Relaxed structures from a DFT study of these cases:
- S on Si's site with added H near the interface of Si3N4 on Si(001)
- S on Si's site near the interface of Si3N4 on Si(001)

They can include metastable forms and reference structures, such as a clean host or a free molecule. Learned potentials proposed many of the starting structures, and made any amorphous part.

A periodic cell (H18N72SSi162), relaxed in r2SCAN:
253
Lattice="11.5491 0 0 0 11.5491 0 0.5542 0.4135 28.1478" pbc="T T T"
N 6.861 3.529 0.028
N 11.403 5.028 0.087
Si 6.57 8.948 0.054
N 6.564 10.636 0.126
H 0.116 5.988 0.279
N 4.04 3.935 0.464
N 4.162 0.22 0.574
Si 9.719 0.458 0.8
Si 9.928 4.557 0.984
Si 9.725 8.465 0.976
Si 2.482 3.463 1.148
Si 5.642 3.799 1.216
Si 2.554 11.52 1.242
Si 2.816 7.729 1.326
Si 5.651 11.415 1.417
Si 5.211 7.834 1.548
Si 9.97 2.37 2.22
Si 2.127 5.668 2.343
Si 9.773 6.391 2.377
Si 5.886 5.808 2.51
Si 9.633 10.207 2.482
Si 5.992 1.92 2.579
Si 2.164 9.639 2.579
Si 2.269 1.808 2.706
Si 5.717 9.678 2.932
Si 8.034 2.17 3.723
Si 0.187 6.059 3.7
Si 0.203 2.154 3.789
Si 7.874 6.054 3.769
Si 0.099 9.888 3.768
Si 3.966 5.776 3.888
Si 7.825 9.854 3.952
Si 4.146 1.936 4.058
Si 3.84 9.737 4.222
Si 0.182 4.114 5.11
Si 7.929 4.086 5.117
Si 0.165 7.928 5.14
Si 0.163 0.231 5.192
Si 7.888 0.28 5.219
Si 7.851 7.89 5.238
Si 4.044 3.933 5.304
Si 3.947 7.703 5.321
Si 4.002 0.126 5.493
Si 9.828 4.07 6.517
Si 9.805 7.861 6.548
Si 9.803 0.195 6.59
Si 2.06 4.037 6.565
Si 6.018 4.04 6.561
Si 2.016 7.847 6.614
Si 5.931 7.843 6.599
Si 2.009 0.206 6.688
Si 6.01 0.193 6.682
Si 9.807 2.163 7.915
Si 9.807 5.957 7.941
Si 9.799 9.782 7.923
Si 2.033 2.159 7.984
Si 5.973 2.154 7.977
Si 2.047 5.935 7.964
Si 5.965 5.939 7.961
Si 2.059 9.769 7.97
Si 5.971 9.762 7.969
Si 4.003 2.163 9.29
Si 7.904 2.163 9.316
Si 11.681 2.164 9.349
Si 11.703 5.942 9.344
Si 4.004 5.967 9.284
Si 7.882 5.955 9.318
Si 7.893 9.746 9.321
Si 4.014 9.77 9.294
Si 11.694 9.754 9.327
Si 4.01 0.182 10.573
Si 7.901 0.19 10.589
Si 11.697 0.182 10.611
Si 3.993 4.08 10.676
Si 7.865 4.067 10.731
Si 7.874 7.835 10.729
Si 11.707 7.843 10.731
Si 4.007 7.854 10.7
Si 11.711 4.066 10.757
Si 2.09 0.192 11.924
Si 5.951 0.195 11.882
Si 9.794 11.683 11.975
Si 2.119 4.116 12.101
Si 5.889 4.103 12.058
Si 9.788 4.075 12.104
Si 2.092 7.85 12.099
Si 5.926 7.832 12.084
Si 9.789 7.784 12.108
Si 5.909 2.094 13.239
Si 2.102 2.101 13.271
Si 9.799 2.067 13.284
Si 2.074 9.868 13.324
Si 5.968 9.871 13.267
Si 9.793 9.761 13.35
Si 5.851 5.943 13.555
Si 9.792 5.919 13.606
Si 2.152 5.979 13.58
Si 7.821 2.022 14.547
Si 11.745 2.029 14.605
S 4.023 2.162 14.646
Si 4.046 10.109 14.568
Si 7.858 9.743 14.668
Si 11.706 9.786 14.708
Si 7.785 5.845 14.916
Si 11.773 5.928 14.977
Si 4.005 5.99 15.099
Si 4.109 8.281 15.935
Si 7.856 11.716 15.926
Si 11.64 11.727 16.02
Si 4.021 0.364 16.129
Si 7.815 3.746 16.092
Si 11.741 3.794 16.107
Si 7.762 7.869 16.138
Si 11.836 7.982 16.238
H 9.602 9.792 17.146
Si 9.688 0.687 17.29
Si 9.786 3.162 17.274
Si 9.734 8.302 17.302
Si 1.98 0.265 17.401
Si 3.989 4.3 17.414
Si 5.891 8.544 17.435
Si 2.357 8.695 17.376
Si 6.047 11.717 17.393
Si 6.147 3.181 17.691
Si 1.797 3.285 17.781
N 6.056 10.137 18.171
N 2.12 10.262 18.252
N 6.338 1.513 18.501
N 1.585 1.62 18.518
N 2.768 7.423 18.528
N 5.642 7.378 18.716
H 6.407 6.723 18.846
N 9.801 3.985 18.884
H 11.577 7.18 18.892
H 6.789 10.097 18.89
N 6.682 4.318 18.979
N 1.293 4.528 18.964
N 4.012 5.041 19.333
Si 4.174 6.847 19.382
N 11.133 9.888 19.441
Si 9.923 11.151 19.409
Si 1.35 7.333 19.522
Si 9.823 8.705 19.611
Si 8.243 4.05 19.701
Si 11.306 4.234 19.779
Si 1.249 10.152 19.782
Si 0.758 1.348 20.081
N 8.746 10.064 20.122
Si 6.452 1.652 20.243
Si 5.409 4.261 20.198
N 10.649 0.848 20.278
Si 2.417 4.882 20.277
H 10.026 1.625 20.471
N 1.646 8.73 20.529
N 7.843 2.606 20.652
N 5.125 2.677 20.708
N 0.499 2.914 20.676
N 1.735 6.336 20.811
N 1.588 11.521 20.825
H 4.027 10.272 20.862
N 9.304 7.75 20.989
H 6.154 8.684 21.005
N 8.4 5.039 21.114
N 4.143 7.124 21.149
N 10.955 5.059 21.288
N 6.01 0.54 21.527
Si 2.576 7.724 21.519
N 5.771 5.105 21.644
H 6.52 5.784 21.581
Si 8.362 9.207 21.605
Si 9.603 6.146 21.698
N 6.633 9.199 21.743
N 3.103 4.365 21.787
N 4 10.381 21.879
Si 8.315 3.58 22.022
Si 11.257 3.483 22.065
Si 4.9 1.771 22.167
Si 4.284 5.692 22.213
Si 2.662 11.457 22.232
Si 5.712 10.551 22.305
N 3.183 1.561 22.361
N 9.798 2.771 22.409
H 11.601 8.772 22.501
Si 2.518 3.091 22.831
H 11.035 11.565 22.803
N 11.319 7.966 23.049
N 2.429 8.072 23.108
N 0.838 3.035 23.225
N 8.978 9.531 23.235
N 9.304 6.41 23.432
N 7.998 3.799 23.729
N 5.454 2.019 23.82
Si 9.832 8.078 23.839
N 2.115 10.827 23.81
N 10.907 11.515 23.814
N 8.234 0.933 23.864
Si 9.114 2.403 23.927
N 4.231 5.94 23.91
Si 1.118 7.422 23.929
N 6.065 10.805 24.01
N 1.373 5.778 24.076
H 4.451 7.91 24.245
Si 9.243 11.071 24.184
Si 2.684 9.237 24.321
Si 6.6 0.866 24.449
N 3.107 3.524 24.359
H 0.611 5.264 24.51
Si 8.404 5.32 24.493
Si 2.836 5.193 24.744
N 4.316 8.812 24.692
Si 11.994 2.734 24.848
Si 0.816 11.531 24.777
N 7.053 6.295 24.89
Si 5.506 5.635 25.021
N 10.289 2.499 25.09
Si 4.481 2.787 25.07
N 1.419 8.421 25.324
Si 5.571 9.756 25.298
N 1.311 1.479 25.532
N 10.111 8.391 25.56
N 5.247 4.134 25.79
N 11.958 4.083 25.898
N 8.823 10.829 25.86
N 9.127 4.88 26.022
N 11.909 10.704 26.148
N 6.586 0.998 26.19
N 3.936 1.726 26.314
Si 10.32 3.719 26.262
N 6.992 8.834 26.284
Si 11.679 9.028 26.267
Si 6.776 7.072 26.449
Si 8.831 9.218 26.361
N 2.821 5.332 26.481
N 4.753 10.571 26.523
N 5.198 6.516 26.566
Si 2.318 1.712 26.944
Si 5.045 0.626 27.004
H 4.047 10.029 27.005
Si 8.013 11.933 27.036
Si 4.449 5.059 27.071
Si 1.423 4.573 27.16
H 10.289 3.256 27.646
Si 8.59 5.079 27.691
N 7.798 6.579 27.692
Si 12.008 11.072 27.828
N 9.045 1.331 27.896
N 2.065 3.179 27.935
H 2.991 8.329 28.043
N 11.613 9.242 28.032
N 2.047 11.881 27.996
H 7.754 2.975 28.123
H 8.386 7.309 28.083
N 8.851 8.996 28.069

A periodic cell (H18N72SSi162), relaxed in r2SCAN:
253
Lattice="11.5491 0 0 0 11.5491 0 0.5542 0.4135 28.1478" pbc="T T T"
N 6.856 3.528 0.027
N 11.401 5.028 0.081
Si 6.568 8.948 0.051
N 6.558 10.637 0.122
H 0.111 5.987 0.279
N 4.035 3.936 0.457
N 4.155 0.219 0.566
Si 9.713 0.456 0.804
Si 9.926 4.551 0.981
Si 9.725 8.464 0.973
Si 2.476 3.466 1.145
Si 5.636 3.797 1.215
Si 2.547 11.521 1.24
Si 2.804 7.727 1.333
Si 5.642 11.413 1.413
Si 5.203 7.831 1.545
Si 9.96 2.364 2.228
Si 2.115 5.665 2.351
Si 9.763 6.382 2.377
Si 5.872 5.803 2.509
Si 9.624 10.2 2.488
Si 5.981 1.915 2.582
Si 2.151 9.639 2.583
Si 2.257 1.808 2.707
Si 5.704 9.676 2.93
Si 8.021 2.157 3.734
Si 0.17 6.047 3.713
Si 0.189 2.14 3.802
Si 7.858 6.041 3.768
Si 0.084 9.876 3.784
Si 3.955 5.766 3.893
Si 7.81 9.844 3.956
Si 4.133 1.925 4.063
Si 3.829 9.728 4.227
Si 0.161 4.101 5.127
Si 7.907 4.075 5.124
Si 0.143 0.216 5.215
Si 7.872 0.263 5.236
Si 0.138 7.914 5.161
Si 7.821 7.874 5.237
Si 4.026 3.922 5.31
Si 3.928 7.692 5.327
Si 3.984 0.116 5.503
Si 9.798 4.053 6.531
Si 9.779 0.173 6.621
Si 2.043 4.021 6.577
Si 5.997 4.024 6.573
Si 2 7.831 6.624
Si 5.908 7.825 6.612
Si 9.76 7.839 6.559
Si 1.994 0.192 6.705
Si 5.99 0.178 6.699
Si 9.777 2.151 7.937
Si 2.012 2.145 8.004
Si 5.945 2.14 7.996
Si 2.028 5.919 7.977
Si 5.937 5.919 7.98
Si 9.769 5.937 7.961
Si 2.038 9.75 7.984
Si 5.941 9.743 7.988
Si 9.753 9.744 7.954
Si 3.981 2.145 9.319
Si 7.869 2.149 9.344
Si 3.981 5.933 9.313
Si 11.677 5.917 9.346
Si 11.665 9.709 9.331
Si 3.99 9.76 9.321
Si 11.653 2.149 9.362
Si 7.841 5.921 9.356
Si 7.84 9.732 9.372
Si 3.947 0.168 10.61
Si 7.838 0.19 10.637
Si 11.648 11.684 10.575
Si 3.944 4.053 10.722
Si 3.985 7.829 10.716
Si 7.816 4.04 10.786
Si 11.7 4.061 10.764
Si 7.838 7.803 10.772
Si 11.705 7.8 10.752
Si 1.995 0.22 11.911
Si 5.877 0.203 11.951
Si 9.769 11.672 11.965
Si 5.824 4.052 12.14
Si 9.776 4.059 12.103
Si 2.096 7.808 12.144
Si 5.877 7.8 12.135
Si 9.78 7.774 12.118
Si 2.073 3.999 12.151
Si 9.855 2.052 13.277
Si 9.788 9.758 13.349
Si 2.042 9.873 13.286
Si 5.965 9.851 13.29
Si 2.266 2.01 13.354
Si 5.91 2.068 13.403
Si 2.135 5.896 13.629
Si 5.843 5.902 13.643
Si 9.796 5.908 13.6
Si 7.921 2.016 14.535
Si 11.818 2.014 14.524
Si 4.013 10.13 14.527
Si 7.866 9.742 14.678
Si 11.705 9.793 14.706
Si 7.817 5.842 14.934
Si 11.757 5.919 15
Si 3.99 6.024 15.226
S 4.709 2.249 15.304
Si 7.875 11.719 15.929
Si 4.124 8.346 15.966
Si 11.652 11.755 15.993
Si 7.877 3.745 16.08
Si 11.744 3.761 16.062
Si 7.783 7.869 16.143
Si 4.094 0.326 16.151
Si 11.832 7.991 16.234
H 9.607 9.804 17.152
Si 9.708 0.683 17.285
Si 9.816 3.151 17.274
Si 9.744 8.315 17.31
Si 1.99 0.291 17.374
Si 4.004 4.29 17.394
Si 2.348 8.721 17.372
Si 6.08 11.683 17.417
Si 5.934 8.557 17.454
Si 6.181 3.197 17.631
Si 1.775 3.325 17.756
N 6.143 10.124 18.226
N 2.132 10.293 18.238
N 6.33 1.54 18.47
N 1.617 1.66 18.493
N 2.77 7.446 18.516
N 5.655 7.362 18.696
H 6.389 6.663 18.783
N 9.817 3.996 18.877
N 1.288 4.562 18.938
H 11.578 7.205 18.888
H 6.902 10.074 18.917
N 6.704 4.331 18.951
N 4.012 5.06 19.254
Si 4.177 6.868 19.363
N 11.152 9.9 19.44
Si 9.946 11.167 19.401
Si 1.353 7.358 19.513
Si 9.841 8.72 19.616
Si 8.255 4.065 19.685
Si 11.311 4.258 19.77
Si 1.266 10.176 19.772
Si 0.788 1.377 20.059
N 8.772 10.084 20.131
Si 6.455 1.675 20.216
Si 5.422 4.274 20.152
Si 2.416 4.902 20.249
N 10.681 0.875 20.25
H 10.054 1.653 20.426
N 1.663 8.752 20.519
N 7.851 2.617 20.633
N 5.128 2.698 20.684
N 0.525 2.943 20.66
N 1.739 6.353 20.796
N 1.61 11.547 20.805
H 4.037 10.289 20.851
N 9.314 7.764 20.99
H 6.176 8.714 20.979
N 8.41 5.05 21.103
N 4.145 7.134 21.128
N 10.963 5.075 21.282
N 6.017 0.559 21.503
H 6.524 5.805 21.529
Si 2.583 7.739 21.508
N 5.774 5.126 21.594
Si 8.375 9.22 21.605
Si 9.609 6.157 21.694
N 6.645 9.216 21.731
N 3.116 4.382 21.753
N 4.011 10.396 21.868
Si 8.326 3.587 22.005
Si 4.912 1.789 22.148
Si 11.267 3.495 22.052
Si 4.294 5.703 22.19
Si 2.674 11.475 22.221
N 3.196 1.579 22.343
Si 5.724 10.57 22.29
N 9.809 2.778 22.391
H 11.604 8.789 22.506
Si 2.528 3.107 22.806
H 11.038 11.574 22.798
N 11.325 7.976 23.044
N 2.437 8.082 23.097
N 0.849 3.047 23.21
N 8.984 9.537 23.237
N 9.313 6.416 23.429
N 8.007 3.805 23.713
N 5.462 2.029 23.806
Si 9.838 8.083 23.838
N 2.122 10.84 23.797
N 10.912 11.52 23.809
N 8.242 0.94 23.857
Si 9.124 2.409 23.911
N 4.244 5.944 23.89
Si 1.127 7.433 23.921
N 6.073 10.817 23.997
N 1.384 5.788 24.063
H 4.463 7.923 24.223
Si 9.249 11.078 24.184
N 3.116 3.536 24.336
Si 2.692 9.249 24.31
Si 6.607 0.876 24.441
H 0.623 5.274 24.5
Si 8.41 5.322 24.486
Si 2.846 5.202 24.73
N 4.324 8.82 24.678
Si 12.004 2.746 24.834
Si 0.821 11.54 24.77
N 7.059 6.298 24.882
Si 5.512 5.64 25.011
N 10.3 2.507 25.073
Si 4.485 2.793 25.056
N 1.426 8.434 25.315
Si 5.577 9.765 25.285
N 1.316 1.489 25.522
N 10.117 8.397 25.558
N 5.25 4.139 25.779
N 11.963 4.095 25.884
N 8.826 10.835 25.858
N 9.126 4.875 26.017
N 11.913 10.713 26.142
N 6.587 1.003 26.183
N 3.937 1.734 26.304
Si 10.327 3.721 26.252
N 6.995 8.838 26.277
Si 11.684 9.036 26.262
Si 6.78 7.075 26.442
Si 8.834 9.222 26.359
N 2.825 5.334 26.468
N 4.753 10.578 26.507
N 5.201 6.518 26.556
Si 2.319 1.719 26.938
Si 5.043 0.631 26.995
H 4.054 10.031 26.993
Si 8.011 11.936 27.034
Si 4.451 5.061 27.063
Si 1.425 4.58 27.15
H 10.305 3.251 27.634
Si 8.587 5.075 27.686
N 7.8 6.579 27.685
Si 12.005 11.079 27.824
N 9.042 1.331 27.898
N 2.063 3.185 27.928
H 2.979 8.322 28.048
N 11.611 9.249 28.026
N 2.044 11.888 27.99
H 7.752 2.974 28.125
H 8.387 7.307 28.08
N 8.849 8.998 28.067

A periodic cell (H18N72SSi162, charge +1, net moment 1 μB), relaxed in r2SCAN:
253
Lattice="11.5491 0 0 0 11.5491 0 0.5542 0.4135 28.1478" pbc="T T T"
N 6.857 3.527 0.027
N 11.401 5.027 0.085
Si 6.568 8.949 0.052
N 6.559 10.637 0.123
H 0.106 5.99 0.271
N 4.036 3.935 0.459
N 4.156 0.219 0.568
Si 9.715 0.457 0.801
Si 9.926 4.551 0.981
Si 9.725 8.464 0.974
Si 2.478 3.463 1.146
Si 5.638 3.796 1.215
Si 2.548 11.52 1.239
Si 2.808 7.724 1.329
Si 5.644 11.413 1.413
Si 5.205 7.83 1.545
Si 9.964 2.364 2.225
Si 2.119 5.662 2.347
Si 9.767 6.383 2.376
Si 5.878 5.803 2.508
Si 9.628 10.201 2.486
Si 5.986 1.914 2.581
Si 2.156 9.636 2.58
Si 2.262 1.805 2.706
Si 5.709 9.675 2.931
Si 8.029 2.156 3.73
Si 0.176 6.046 3.706
Si 0.195 2.139 3.797
Si 7.865 6.041 3.768
Si 0.09 9.875 3.778
Si 3.96 5.765 3.889
Si 7.817 9.842 3.954
Si 4.138 1.924 4.06
Si 3.833 9.727 4.223
Si 0.17 4.101 5.118
Si 7.918 4.073 5.12
Si 0.152 0.215 5.207
Si 7.882 0.263 5.232
Si 0.15 7.913 5.152
Si 7.835 7.875 5.237
Si 4.035 3.921 5.305
Si 3.937 7.69 5.321
Si 3.993 0.114 5.499
Si 9.812 4.051 6.524
Si 9.792 0.17 6.616
Si 2.051 4.022 6.568
Si 6.007 4.024 6.565
Si 2.008 7.831 6.617
Si 5.918 7.825 6.603
Si 9.781 7.839 6.556
Si 2.001 0.191 6.698
Si 5.999 0.176 6.692
Si 9.793 2.148 7.929
Si 2.022 2.145 7.992
Si 5.96 2.14 7.985
Si 2.038 5.919 7.969
Si 5.95 5.92 7.968
Si 9.784 5.934 7.954
Si 2.047 9.749 7.977
Si 5.954 9.741 7.978
Si 9.774 9.744 7.952
Si 3.991 2.146 9.301
Si 7.886 2.146 9.331
Si 3.993 5.941 9.297
Si 7.855 5.924 9.341
Si 11.691 5.92 9.342
Si 11.685 9.712 9.34
Si 4 9.751 9.306
Si 11.671 2.148 9.357
Si 7.857 9.72 9.356
Si 3.987 0.166 10.582
Si 7.87 0.177 10.608
Si 11.671 11.696 10.589
Si 3.977 4.057 10.697
Si 3.996 7.828 10.712
Si 7.839 4.042 10.763
Si 11.702 4.058 10.758
Si 7.848 7.798 10.763
Si 11.713 7.798 10.758
Si 5.915 0.179 11.914
Si 2.052 11.714 11.903
Si 9.781 11.665 11.965
Si 2.101 4.081 12.12
Si 5.853 4.06 12.113
Si 9.781 4.067 12.103
Si 2.109 7.808 12.141
Si 5.888 7.793 12.127
Si 9.782 7.771 12.117
Si 2.035 2.054 13.239
Si 5.904 2.053 13.335
Si 9.802 2.053 13.263
Si 5.972 9.844 13.279
Si 9.787 9.753 13.349
Si 2.055 9.852 13.317
Si 5.846 5.895 13.634
Si 9.79 5.911 13.606
Si 2.142 5.919 13.655
Si 7.867 2.009 14.54
Si 4.032 10.089 14.54
Si 11.72 2.017 14.583
Si 7.862 9.734 14.677
Si 11.698 9.785 14.709
S 4.295 2.196 14.9
Si 7.806 5.844 14.939
Si 11.748 5.928 15.003
Si 4.006 6.004 15.235
Si 7.874 11.712 15.926
Si 4.119 8.313 15.974
Si 11.635 11.732 16.014
Si 4.071 0.343 16.105
Si 7.845 3.739 16.077
Si 11.723 3.786 16.086
Si 7.773 7.871 16.152
Si 11.825 7.993 16.244
H 9.599 9.805 17.145
Si 9.692 0.682 17.298
Si 9.792 3.15 17.285
Si 9.736 8.318 17.317
Si 1.984 0.289 17.378
Si 3.991 4.287 17.407
Si 2.344 8.717 17.375
Si 6.069 11.719 17.391
Si 5.917 8.567 17.453
Si 6.187 3.217 17.678
Si 1.763 3.319 17.769
N 6.091 10.156 18.19
N 2.131 10.293 18.234
N 6.321 1.553 18.468
N 1.608 1.656 18.493
N 2.763 7.44 18.513
N 5.643 7.393 18.712
N 9.803 3.999 18.877
N 1.28 4.56 18.939
H 6.417 6.758 18.884
H 11.572 7.202 18.884
H 6.828 10.118 18.907
N 6.694 4.347 18.962
N 4.008 5.057 19.249
Si 4.169 6.872 19.368
N 11.145 9.902 19.434
Si 9.936 11.165 19.414
Si 1.345 7.355 19.513
Si 9.832 8.722 19.622
Si 8.249 4.072 19.698
Si 11.302 4.258 19.774
Si 1.26 10.176 19.773
Si 0.78 1.375 20.067
N 8.763 10.084 20.135
Si 6.448 1.675 20.226
Si 5.409 4.277 20.17
N 10.673 0.877 20.252
Si 2.405 4.9 20.256
H 10.047 1.649 20.453
N 1.659 8.75 20.512
N 7.842 2.622 20.633
N 5.12 2.696 20.685
N 0.519 2.943 20.661
N 1.73 6.352 20.796
H 4.036 10.302 20.849
N 1.604 11.546 20.805
N 9.305 7.762 20.989
H 6.164 8.708 20.987
N 8.403 5.052 21.111
N 4.135 7.13 21.128
N 10.956 5.074 21.283
N 6.01 0.556 21.503
H 6.521 5.803 21.545
Si 2.574 7.74 21.511
N 5.766 5.13 21.603
Si 8.367 9.219 21.613
Si 9.605 6.16 21.702
N 6.637 9.215 21.733
N 3.113 4.38 21.753
N 4.005 10.396 21.866
Si 8.32 3.587 22.014
Si 11.262 3.494 22.057
Si 4.904 1.786 22.154
Si 4.285 5.706 22.2
Si 2.669 11.472 22.227
N 3.189 1.578 22.342
Si 5.717 10.566 22.296
N 9.803 2.775 22.39
H 11.6 8.799 22.523
Si 2.524 3.106 22.812
H 11.036 11.57 22.8
N 11.32 7.974 23.043
N 2.431 8.083 23.098
N 0.845 3.046 23.211
N 8.98 9.536 23.239
N 9.31 6.416 23.432
N 8.004 3.804 23.717
N 5.458 2.028 23.806
Si 9.835 8.082 23.843
N 2.117 10.839 23.798
N 10.909 11.519 23.811
N 8.238 0.939 23.856
Si 9.121 2.406 23.915
N 4.238 5.946 23.895
Si 1.122 7.431 23.923
N 6.069 10.817 24
N 1.38 5.786 24.062
H 4.458 7.92 24.228
Si 9.246 11.078 24.186
N 3.114 3.536 24.338
Si 2.688 9.248 24.314
Si 6.604 0.875 24.445
H 0.619 5.274 24.504
Si 8.406 5.323 24.492
Si 2.841 5.202 24.736
N 4.322 8.821 24.677
Si 12.002 2.745 24.837
Si 0.818 11.54 24.773
N 7.056 6.299 24.883
Si 5.509 5.641 25.015
N 10.297 2.508 25.074
Si 4.482 2.793 25.06
N 1.423 8.432 25.316
Si 5.574 9.764 25.289
N 1.315 1.488 25.523
N 10.115 8.397 25.56
N 5.247 4.14 25.781
N 11.962 4.094 25.886
N 8.823 10.835 25.859
N 9.125 4.876 26.019
N 11.912 10.711 26.144
N 6.585 1.004 26.185
N 3.936 1.734 26.306
Si 10.326 3.722 26.255
N 6.993 8.838 26.279
Si 11.682 9.035 26.265
Si 6.778 7.076 26.445
Si 8.832 9.223 26.361
N 2.823 5.334 26.472
N 4.75 10.579 26.51
N 5.199 6.519 26.559
Si 2.318 1.718 26.94
Si 5.042 0.631 26.997
H 4.052 10.031 26.997
Si 8.01 11.937 27.035
Si 4.45 5.061 27.066
Si 1.423 4.579 27.154
H 10.304 3.251 27.637
Si 8.586 5.076 27.688
N 7.798 6.579 27.688
Si 12.006 11.077 27.826
N 9.042 1.333 27.898
N 2.062 3.184 27.931
H 2.982 8.32 28.045
N 11.611 9.247 28.028
N 2.044 11.886 27.992
H 7.753 2.973 28.125
H 8.387 7.307 28.081
N 8.849 8.998 28.068
